Calculated properties

Formula & Space group & Method & Lowest ω_opt(Γ) (< 0 if imaginary) [cm-1] \\
\hline
1T-platinum(IV) selenide & - & r²SCAN+rVV10 & 176.6 \\
monoclinic ordered Mg0.25Zn0.75Se0.5Te0.5 & No. 8 & DFT-PBEsol & 44.17 \\